First-principles data

Compound  Space group  System  Functional  Remark  Result
TaAs  I41md  free-standing 1.17 nm thick (001) film, 8 atomic layers, unlike faces with the top one Ta-terminated, with 8.4 F atoms/nm² adsorbed in an ordered layer on the top face  r2SCAN  -  DOS(EF) normalised by the number of atoms in the conductor 0.334 states/(eV atom)
wurtzite GaN  -  substitutional Be on the Ga site paired with substitutional Fe on the Ga site, charge 0, spin 3, about C1 symmetry, nucleus: Fe with 4 N at 1.96 to 1.98 Å, part of the defect and with the most spin  HSE06  transition-metal guests' couplings missed their lab check; a state with opposed spins is lower; not HSE06's ground state; the orbital term is left out, and may be large  ⁵⁷Fe hyperfine coupling constant A1 (principal values A1, A2, A3 in order of increasing magnitude) -12.8 MHz; ⁵⁷Fe hyperfine principal value of intermediate magnitude -12.8 MHz; largest-magnitude principal value of the ⁵⁷Fe hyperfine tensor -12.9 MHz; core-polarization contribution to the ⁵⁷Fe isotropic hyperfine coupling constant -22.9 MHz
europium-doped HfO2 in the polar Pca2_1 phase, Eu on 18.8% of cation sites with compensating V_O on 4.69% of O sites  -  zero external stress, random alloy modelled by one Hf26Eu6O61 SQS  r2SCAN  the polar phase is strongly distorted; a more distorted form of the stress-free polar phase is lower  average clamped static dielectric constant 30.1; static dielectric constant along the long a axis at fixed strain 24.6; static dielectric constant along b at fixed strain 27.8; static dielectric tensor component ε33 at fixed strain, with 3 along the polar axis c 37.9
diamond cubic Si  -  Bi at a substitutional site paired with S at a substitutional site, charge 0, spin 1/2, about Cs symmetry, nucleus: Si with 1 S at 2.33 Å and 3 Si at 2.33 to 2.35 Å, with the most spin, mean of 2 alike  r²SCAN on HSE06 geometries  probably depends on the cell's size; the isotropic part lacks core polarization  A_iso(²⁹Si) -37.5 MHz; anisotropic ²⁹Si hyperfine constant b (A∥ = a + 2b) -11.1 MHz
hydroxylated (-111) face of monoclinic-phase HfO2 bearing 2.3 terminal and 2.3 bridging OH groups per square nanometer  -  Cl atom (bonded to Si, and to Hf of the surface; Cl-Si 2.30 Å, Cl-surface Hf 2.69 Å) of intact adsorbed SiMeCl3, 0.76 nm⁻² coverage  r²SCAN ΔSCF on r²SCAN+rVV10 geometries  not checked against measurements; at best metastable, as a reacted form is lower  core-level Cl 2p3/2 binding-energy shift (relative to Cl bonded to Si in gaseous SiMeCl3) -2.26 eV; initial-state part of the Cl 2p3/2 shift (relative to Cl bonded to Si in gaseous SiMeCl3) -0.74 eV; final-state (screening) part of the Cl 2p3/2 shift (relative to Cl bonded to Si in gaseous SiMeCl3) -1.52 eV
β-Ga2O3  C2/m  S on O's site next to a vacancy of Ga, on the Ga site with 4 O neighbours at a mean 1.84 Å and the O site with 3 Ga neighbours at a mean 1.87 Å, net spin 0 μB at charge +1 and 1 μB at charge 0  HISS  one charge is never the lowest (negative U); the same atoms are lower as another defect; a lower electronic state was found; it has rearranged away from the named sites; from an extrapolated curve; such values missed their lab check  relaxation energy in charge state 0, from the equilibrium geometry of charge state +1 3.06 eV; Huang–Rhys factor in charge state 0, starting from the geometry of charge state +1 74
clean Co(0001)  -  As atom (bonded to 3 H, and to Co of the surface) of intact adsorbed AsH3, 1.19 nm⁻² coverage  r²SCAN ΔSCF on r²SCAN+rVV10 geometries  not checked against measurements; at best metastable, as a reacted form is lower  EB(As 3d5/2) + Φ(adsorbate-free surface) − EB(As 3d5/2 of As bonded to 3 H in gas-phase AsH3) -1.49 eV; arsenic 3d5/2 chemical shift (initial-state part, relative to arsenic bonded to 3 H in AsH3 vapour, after adding the work function of the surface without adsorbates) 1.79 eV; final-state (FS) term of the As 3d5/2 CLS (ref. As bound to 3 H in AsH3 gas, adsorbate-free surface WF added) -3.28 eV
decomposition of adsorbed SiFN(CH3)2 to adsorbed N(CH3)2 and adsorbed SiF on Co/Si-terminated CoSi2(110)  -  -  optB88-vdW//rev-vdW-DF2  not checked against measurements; the surface itself rearranges  ΔE of reaction with adsorbates at infinite separation -0.38 eV
clean InAs(001)-β2(2×4)  -  reaction H2S(g) → SH* + H* (dissociative adsorption; SH goes to the In atom and H to the As atom) at a threefold atom at the trench's edge and the dimer atom that it bears (bare In and bare As), 2.96 nm² cell  transition-state theory on HSE06-D3(BJ)//r²SCAN+rVV10  r2SCAN+rVV10 missed its lab check on barriers  base-10 logarithm of the per-site rate (s⁻¹, per free site) of barrier crossing from the gas at 1 Torr and 400 °C 2.5; base-10 logarithm of the per-site rate (s⁻¹, per free site) of barrier crossing from the gas at 1 Torr and 550 °C 2.6; base-10 logarithm of the per-site rate (s⁻¹, per free site) of barrier crossing from the gas at 1 Torr and 700 °C 2.7; log₁₀ of the first-order rate constant for reaction from the adsorbed state, in s⁻¹, at 400 °C 7.3; log₁₀ of the first-order rate constant for reaction from the adsorbed state, in s⁻¹, at 550 °C 8.2; log₁₀ of the first-order rate constant for reaction from the adsorbed state, in s⁻¹, at 700 °C 8.9
gas-phase dissociative ionization e⁻ + Ni(CO)2(NCMe) → Ni(CO)(NCMe) + CO⁺ + 2 e⁻  -  NCMe: acetonitrile  B2GP-PLYP-D3(BJ)//ωB97X-D3(BJ)  not checked against measurements  thermochemical reaction threshold ΔE(0 K) 15.30 eV
Q³ α-cristobalite SiO2(101) surface (4.9 SiOH nm⁻²)  -  band of the torsion of OH bonded to Si (one mode per cell) at the reacting site before the step O-MoCl4* + SiH4 → O-MoHCl3* + SiH3Cl (earlier: MoCl5 binds at O-H and loses Cl as HCl), cell covering 1.6 square nanometres  rev-vdW-DF2  not checked against measurements  infrared intensity I⊥ (per cell, field perpendicular to the surface plane) 5.8 km/mol
clean Mo(110)  -  C atom (bonded to H, N and C, and to Mo of the surface; one of 2 alike) of intact adsorbed imidazole, 0.89 nm⁻² coverage  r²SCAN ΔSCF on r²SCAN+rVV10 geometries  not checked against measurements  core-level C 1s binding-energy shift (relative to C bonded to H, C and N in gaseous imidazole, a mean over 2 such atoms, after adding the adsorbate-free surface's work function) -1.76 eV; initial-state part of the C 1s shift (relative to C bonded to H, C and N in gaseous imidazole, a mean over 2 such atoms, after adding the adsorbate-free surface's work function) 1.62 eV; final-state (screening) part of the C 1s shift (relative to C bonded to H, C and N in gaseous imidazole, a mean over 2 such atoms, after adding the adsorbate-free surface's work function) -3.38 eV
titanium diffusion along the CSL heterointerface of Ru(0001) and N-terminated TiN(111)  -  near-coincidence 16:13 cell, rotated through 13.9°, TiN layer under 0.3% and 0.3% in-plane strain  RPBE  the same calculation in r2SCAN missed its lab check; an idealized interface  E_seg relative to the most stable bulk Ru site (negative = bound) -2.07 eV
AlN(10-10), with one NH2 on each top Al and one H on each top N  -  reaction NH2* + H2O2 → OOH* + NH3 (surface group's replacement), 0.93 nm² cell  r²SCAN+rVV10  -  zero-point correction to the adsorption energy of the unreacted molecule 0.07 eV
cubic HfN  #225  interstitial Ar atom, lowest-energy site, kick-out configuration: Ar on N site with the N atom ejected, Ar coordinated by 4 N and 6 Hf, host N off lattice sites  r2SCAN  -  partial charge on argon from Bader analysis -0.30 e; QTAIM atomic basin volume of Ar 13.6 Å³
substitutional B (Si site) at the (111) twin boundary of NiSi in the MnP structure  -  solute coverage 0.88 atoms/nm²  r2SCAN  -  nearest-neighbor B-Si distance (shortest) 2.04 angstrom; nearest-neighbor B-Ni distance (shortest) 2.06 angstrom; additional expansion perpendicular to the boundary plane vs. the clean boundary -0.07 angstrom
CH4 on fluorinated rutile GeO2(110) (5.6 terminal F and 5.6 bridging F per nm²)  -  adsorbed without dissociation, 0.93/nm²  HSE06-D3//r²SCAN+rVV10  not checked against measurements; depends on the slab's thickness  binding energy to the surface (negative if bound) -0.16 eV
hydroxylated (0001) surface of α-Al2O3, with 15.3 nm⁻² bridging OH  -  one impact of a neutral 50 eV Ar atom, normal-incidence trajectory, lateral offset 1.44 Å from H (0.8 Å above top) and 0.95 Å from O (at top), T = 0 K, depths from the top host atom (positive into the slab)  r²SCAN molecular dynamics  the total energy wasn't well conserved; one trajectory, not a mean  slab kinetic energy at 301 fs 11.08 eV; slab kinetic energy at 423.5 fs 9.15 eV
GaAs(110) terminated by one OH per surface Ga atom and one H per surface As atom  -  recoil ejection of AsH from the surface, AsH with 3 As-Ga bonds to the surface given a translational kick straight out along the normal, its As starting 2.08 Å under the highest atom, in a 1.35 nm² cell at 0 K  r2SCAN  -  mean As–Ga anchoring bond length, pre-kick 2.45 angstrom; length of the group's internal As-H bond before the kick 1.51 angstrom; total Bader charge of the group before recoil -0.44 e; q_Bader of the kicked As (before the kick) -0.29 e; average QTAIM charge of the Ga atoms directly bonded to it before the impulse 0.97 e
α-phase Ga2O3 (space group R-3c) with 6.25% of the Ga atoms replaced by Sb (2.6×10²¹ cm⁻³)  -  without spin-orbit coupling, periodic arrangement of neutral dopant atoms, undoped bulk r2SCAN cell dimensions  TASK on r²SCAN geometries  not checked against measurements  energy shift of the top of the valence band on doping, with the cores of the host atoms lined up -0.044 eV; fraction of spectral weight preserved at the valence band edge 94 %; Sb-projected weight of the valence-band edge 0.8 %
NiAl3  Pnma  cementite-type structure, axes c < a < b, in tension along [010], other stresses relaxed  r2SCAN  past the first instability in r2SCAN  lateral strain in the [100] direction at 12.5% elongation -7.6 %; lateral strain in the [100] direction at 13.5% elongation -8.6 %; lateral strain in the [100] direction at 15% elongation -10.5 %; lateral strain in the [100] direction at 17.5% elongation -15.0 %
hydroxylated cubic bixbyite In2O3(111) with 3.4 bridging OH groups per nm²  -  reaction O-H* + InCl3 → O-InCl2* + HCl (first ligand exchange), cell cross-section 1.78 nm² parallel to the surface  r²SCAN+rVV10  the saddle may be that of another motion  zero-point energy correction to the activation energy from the adsorbed state -0.11 eV; zero-point vibrational energy (ZPVE) correction to the TS energy, relative to the separated reactants -0.07 eV
H-terminated Ge(111) (one H per surface Ge atom)  -  etch step (*Ge)SiH2(OH) + HF(g) → *GeH + SiH2F(OH)(g) (HF breaking the last Si-Ge back bond), computational cell spanning 1.25 nm² in the surface plane  r²SCAN+rVV10  not checked against measurements  E_ads of the reactant (negative if bound) -0.43 eV; energy of the separated products relative to the separated reactants -1.13 eV; reaction energy from separated reactants to adsorbed products -1.30 eV; desorption energy of the gas-phase product 0.17 eV
a-InGaZnO (In:Ga:Zn = 1:3:6)  -  In atom (bonded to 5 O; to 6 O without the defect; 2.46 Å from the defect) at an O vacancy holding one H (charge +1; as H on metal; the missing O was bonded to 3 In and 1 Zn; nearest metals In at 2.2 Å, In at 2.5 Å, Zn at 2.5 Å, In at 2.5 Å and In at 3.0 Å)  r2SCAN  not checked against measurements; a learned potential made the glass; without the cell's charged background, about 0.2 eV higher per unit of positive charge; with the core hole its sign may differ  In 1s BE shift (initial state only) vs. mean In BE of the defect-free film 0.12 eV; In 1s binding energy shift in the initial-state approximation, relative to the same atom without the defect 0.39 eV
gaseous Ni(OH)2  -  name: dihydroxonickel  binary-encounter-Bethe (BEB) theory on G0W0 levels//ωB97X-D3(BJ)  not checked against measurements  kiz (Maxwellian, Te = 2 eV) 1.2e-16 m³/s; kiz (Maxwellian, Te = 3 eV) 1.2e-15 m³/s; kiz (Maxwellian, Te = 5 eV) 8.2e-15 m³/s; kiz (Maxwellian, Te = 10 eV) 4.5e-14 m³/s
TiN/o-Hf0.5Zr0.5O2/TiN stack in short circuit ((001)-oriented Pca2_1 film, Ti-terminated (111) electrodes)  -  8 cation planes thick, ordered alloy, rock-salt TiN strained to fit the film, abrupt single-domain model, polarization counted from cubic fluorite, with Y in place of all the outermost cations and 1/2 O removed for each outermost cation at its top interface, polarized toward the top interface  r²SCAN+rVV10  the same calculation in HSE06 missed its lab check  electron SBH at the interface on the tail side of the polarization vector 0.83 eV; Schottky barrier for electrons ΦBn (P toward the contact) 0.51 eV; p-type Schottky barrier with polarisation pointing away from the interface 3.76 eV; hole Schottky barrier height with polarization pointing toward the interface 4.08 eV
the reaction CH3CH2OH* → CH3CH2O* + H* on Ir(111) precovered with 7.8 CO per nm²  -  1.03 nm² cell  optB88-vdW//rev-vdW-DF2  the same calculation in rev-vdW-DF2 missed its lab check on clean surfaces' barriers; the layer rearranges into a higher form than its reference, and a lower one may exist; any barrier to entering the layer is left out  apparent activation barrier, referenced to the gas-phase reactant 0.17 eV
reaction Ru(CH2CHCHCH2)(PhEt)* → Ru(CH2CHCHCH)(PhEt)* + H* on Ru(10-15) precovered with 11.8 H per nm²  -  1.69 nm² cell, PhEt: ethylbenzene  harmonic transition-state theory on RPBE//rev-vdW-DF2  an adsorbate's ring lies on the surface, and has nearly left its metal; the barrier may be too low, as DFT didn't follow the whole path; may be too fast, as any rise to the separated fragments isn't counted  log10 of the forward rate coefficient in s⁻¹ at 200 °C 6.5; log10 of the forward rate coefficient in s⁻¹ at 300 °C 7.6; log10 of the forward rate coefficient in s⁻¹ at 400 °C 8.4
gallium zinc oxide (amorphous, 2 Ga per 1 Zn)  -  O atom (bonded to 2 Ga and 1 Zn; to 3 Ga and 1 Zn without the defect; 2.59 Å from the defect) at an O vacancy (charge +2; the missing O was bonded to 2 Ga and 1 Zn; nearest metals Ga at 2.1 Å, Zn at 2.1 Å, Ga at 2.5 Å, Zn at 2.8 Å and Ga at 3.1 Å)  LAK on r²SCAN geometries  such values missed their lab check; a learned potential made the glass; includes a lasting rearrangement of the glass  ¹⁷O quadrupolar coupling constant C_Q 5.39 MHz
bare rutile TiO2(110)  -  ordered monolayer of the alcohol C4H10O (R-OH → RO* + H*, R = butyl, H* on a surface anion), 3.49 molecules per nm², 2 per cell  rev-vdW-DF2  this kind of calculation missed its lab check; sensitive to the slab's thickness; such changes were mostly too negative; protons moved, so the layer isn't quite the equation's product  vacuum level shift ΔE_vac on coating, excluding band bending -1.63 eV
(0001) surface of β-Si3N4 bearing 6.0 NH2 and 6.0 NH per square nanometer  -  band of the rock of CH3 bonded to C (mixed with the C-C stretch of CH3 bonded to C; 2 modes per cell) at the reacting site after the step N-H* + Ru(EtCp)(dmpd) → N-Ru(EtCp)* + Hdmpd (dmpd = 2,4-dimethylpentadienyl), cell covering 1.5 square nanometres  PBEsol  not checked against measurements; the product may have lower forms; rough, from few k-points  per-cell infrared absorption intensity summed over x and y in the surface plane 1.7 km/mol
MgZnO2 (Pmc21) with Cl replacing 3.12% of the O atoms, i.e. 1.3×10²¹ Cl atoms per cm³  -  ordered alloy, periodic array of neutral dopants, site beside 2 Mg and 2 Zn, at the undoped r2SCAN lattice, site symmetry m, no spin-orbit coupling  LAK on r²SCAN geometries  the same calculation in HSE06 missed its lab check; another form is close in energy, and other methods may prefer it  optical effective mass along a of the undoped host in the rigid-band approximation at the same electron concentration 0.496 mₑ; optical effective mass along b of the undoped host in the rigid-band approximation at the same electron concentration 0.514 mₑ; rigid-band optical mass m*_opt along c of the undoped crystal at matched electron density 0.505 mₑ